* GaTa2C MAX phase: mBEEF density of states within about 0.4 eV of the Fermi energy 0.349 states/eV per atom